Compound  Symmetry  Case  Method  Remark  ¹³⁹La isotropic hyperfine coupling constant [MHz]  Axial component T of the ¹³⁹La A-tensor (A∥ = a_iso + 2T) [MHz]
hexagonal La2O3  P-3m1  defect pair of Hf substituting for La and H in an interstitial position, charge -1, spin 1/2, about Cs symmetry, nucleus: La with 7 O at 2.39 to 2.93 Å, with the most spin, mean of 2 alike  r2SCAN on HSE06 geometries  hardly checked against measurements for such a metal; a lower, rearranged state exists; the cell is far too small for this state; the orbital term is left out, and may be large; the isotropic part lacks core polarization  24.8  8.20